First-principles data

[DFT (r2SCAN)] TiPtGe [P4/nmm]: density of states within about 0.2 eV of the Fermi energy = 0.273 states/eV per atom